Computed values

1. tetragonal Pb2ZrTiO6 (space group P4/mmm): SevenNet-l3i5 (machine-learned potential) volume 13.7 Å³ per atom
2. hexagonal NbWS2Se2 (space group P-6m2), [11-20] axis strained uniaxially by -1.5%: PBE+D3(BJ) density of states within about 0.2 eV of the Fermi level 0.494 states/eV per atom, energy relative to the unstrained cell 2.427 meV/atom, uniaxial stress, positive in tension -2.504 GPa
3. tetragonal NbTiN2 (space group P4/mmm), (100) plane strained biaxially by +2%, remaining dimensions unchanged: WC density of states within about 0.2 eV of the Fermi level 0.466 states/eV per atom, mean Fermi velocity 7.733 10⁵ m/s
4. tetragonal GeSb2S4 (space group I-4m2), constrained to the GeSb2Se4 lattice: DFT (PBE) mean distance to the nearest neighbour 2.783 Å, mean distance from the S site to its first shell of neighbours 2.847 Å
5. tetragonal Ge3HfTi2O9 (space group P4mm): DFT (PBE) formation energy -2.20 eV per atom
6. TiFeSb (space group F-43m): DFT (PBEsol) density of states within about 0.2 eV of the Fermi level 1.144 states/eV per atom, mean Fermi velocity 1.875 10⁵ m/s, spin polarisation near the Fermi level -66.08 %, shear modulus (Hill average) 50.11 GPa, Young's modulus (Hill average) 133.8 GPa, elastic constant C11 228.6 GPa
7. CdPSe3, sheet, +1% biaxial strain in its plane: PET-MAD-S 1.6+D3(BJ) (machine-learned potential) (remark: doubtful) lowest optical phonon at the zone centre (negative if imaginary) 19.14 cm⁻¹
8. Ta2NbVC3 (space group R3m), at 15 GPa: MACE-MPA-0 (machine-learned potential) volume 11.2 Å³ per atom
9. orthorhombic KBeN (space group Cmce): vdW-DF2 (remark: doubtful: it includes the strain energy of another functional's geometry) formation energy -0.80 eV per atom
10. monoclinic TiZr2TaSe8 (space group C2/m), (100) in-plane biaxial strain of +0.75%: GFN1-xTB (tight binding) (remark: doubtful: it relaxed to a cell whose proportions differ from the given one's by over 8%) density of states within about 0.4 eV of the Fermi level 0.746 states/eV per atom, energy relative to the unstrained cell 0.868 meV/atom, mean in-plane stress, positive in tension 0.747 GPa
11. cubic ZrSiO4 (space group F-43m), constrained to the TiSiO4 lattice: DFT (PBEsol) static dielectric constant 4.3 [experimental value: unstrained ZrSiO4 (phase not stated): static permittivity = 12.6 (at 1 MHz)]
12. rhombohedral GeSi7C8 (space group R3m), -3% [0001] uniaxial strain, lateral dimensions fixed: DFT (PBE) mean distance to the nearest neighbour 1.865 Å, shortest distance from Ge to its first shell of neighbours 1.920 Å, longest distance from Ge to its first shell of neighbours 1.958 Å
13. TiSi3O8 (space group P3m1), +3% biaxial strain in the (10-10) plane: rigid-ion Morse (force field) volume 19.1 Å³ per atom
14. Ruddlesden-Popper Sr2SnO4 (space group I4/mmm), +2% biaxial strain in the (100) plane, other dimensions held: DFT (PBEsol) mean distance to the nearest neighbour 2.169 Å, shortest distance from Sn to its first shell of neighbours 2.027 Å, longest distance from Sn to its first shell of neighbours 2.081 Å
15. ZrSn3S8, sheet, -1.5% uniaxial strain in its plane, at right angles to a shortest lattice vector: DFT-LDA (remark: doubtful: the differences between the cells may be largely numerical noise or rounding) hole mass (harmonic mean over directions) 0.363 m_e
16. trigonal In2Al5BN8 (space group P3m1), pressure: 3 GPa: DFT (PBE) change in volume -1.655 %